Computed values

Within r²SCAN, Ca on Al's site next to Si on Al's site in wurtzite AlN (P63mc) (charge +1, C1 symmetry, local vibrational mode: the only one, mainly a stretch of N-Si) (remark: may lie within the host's longitudinal optical band) is found to have a ²⁸Si→³⁰Si isotope shift of the harmonic frequency for the defect's Si atom of -5.3 cm^-1.
A defect pair of aluminum at the hafnium position and nitrogen at the oxygen position in polar orthorhombic hafnium oxide (Pca2_1, No. 29) (charge +3, at a 3-fold site of O, C1 symmetry, local vibrational mode: the highest of 2) was studied in r²SCAN (remark: its lab check passed, but had no case like this), where its ν_harm(¹⁵N) − ν_harm(¹⁴N) for isotopic substitution of the defect N equals -22.7 cm^-1 and its harmonic wavenumber shift Δν for ¹⁸O-for-¹⁶O substitution at one oxygen atom 1.34 Å from the defect's nitrogen equals -17.2 cm^-1.
Si on Y's site next to interstitial H in cubic Y2O3 (Ia-3) (charge 0, C3 symmetry, local vibrational mode: the 2nd highest of 4, a bend or wag of H across its bond to Si, 2-fold degenerate) was studied in r²SCAN (remark: the structure may be metastable in r2SCAN), where its deuterium isotopic shift Δν in the harmonic approximation (D substituted for the defect H) equals -244.8 cm^-1 and its harmonic H/D frequency ratio with the defect's H replaced by D equals 1.363.
Within r²SCAN, a defect pair of titanium at the silicon position and fluorine at an interstitial site in 4H-silicon carbide (4H polytype, charge +1, nearly C3v symmetry, local vibrational mode: the only one, mainly a stretch of C-F) (remark: may lie within the host's longitudinal optical band) is found to have a harmonic wavenumber shift on replacing ¹²C with ¹³C at a neighboring site 1.44 Å from the defect F atom of -12.4 cm^-1.
A defect pair of the fluorine self-interstitial and hydrogen at an interstitial site in calcium fluoride (Fm-3m, No. 225) (charge 0, C3v symmetry, local vibrational mode: the 3rd highest of 4) was studied in r²SCAN, where its deuterium isotopic shift Δν in the harmonic approximation (D substituted for the defect H) equals -5.8 cm^-1 and its harmonic H/D frequency ratio with the defect's H replaced by D equals 1.011.
N on O's site next to interstitial H in Cu2O (Pn-3m) (charge 0, Cs symmetry, local vibrational mode: the 4th highest of 5, in a phonon gap) was studied in r²SCAN (remark: its lab check passed, but had no case like this; the structure may be metastable in r2SCAN), where its ν_harm(¹⁵N) − ν_harm(¹⁴N) for isotopic substitution of the defect N equals -9.5 cm^-1.
A defect pair of copper at the zinc position and sulfur at the oxygen position in wurtzite zinc oxide (P6_3mc, No. 186) (charge +2, C1 symmetry, local vibrational mode: the 2nd highest of 3 found about its light atoms, in a phonon gap) was studied in r²SCAN (remark: its lab check passed, but had no case like this), where its harmonic frequency shift Δω for ³⁴S relative to ³²S at the defect's sulfur site equals -6.0 cm^-1.
C on Ge's site next to N on Ge's site in diamond-cubic Ge (Fd-3m) (at the measured lattice, charge -3, C1 symmetry, local vibrational mode: the 3rd highest of 5, mainly a stretch of Ge-N) was studied in r²SCAN, where its ν_harm(¹⁵N) − ν_harm(¹⁴N) for isotopic substitution of the defect N equals -9.1 cm^-1 and its harmonic vibrational frequency shift on substituting ¹³C for the defect's ¹²C equals -7.5 cm^-1.
Within r²SCAN, a defect pair of carbon at the sulfur position and fluorine at the sulfur position in 2H-molybdenum disulfide (P6_3/mmc, No. 194) (2H polytype, at the measured lattice, charge -1, Cs symmetry, local vibrational mode: the 2nd highest of 4) is found to have a harmonic vibrational frequency shift on substituting ¹³C for the defect's ¹²C of -23.7 cm^-1.
A defect pair of boron at the gallium position and calcium at the gallium position in wurtzite gallium nitride (P6_3mc, No. 186) (charge -1, Cs symmetry, local vibrational mode: the 8th highest of 8 found about its light atoms, in a phonon gap) was studied in r²SCAN (remark: its lab check passed, but had no case like this; the structure may be metastable in r2SCAN), where its ¹¹B→¹⁰B isotope shift of the harmonic frequency for the defect's B atom equals 3.9 cm^-1.
Within r²SCAN, a defect pair of lanthanum at the zirconium position and hydrogen at an interstitial site in zirconium silicate (I4_1/amd, No. 141) (charge 0, C1 symmetry, local vibrational mode: the 3rd highest of 4, mostly of atoms other than the defect's H, in a phonon gap) (remark: its lab check passed, but had no case like this) is found to have a deuterium isotopic shift Δν in the harmonic approximation (D substituted for the defect H) of -15.0 cm^-1 and a harmonic H/D frequency ratio with the defect's H replaced by D of 1.020.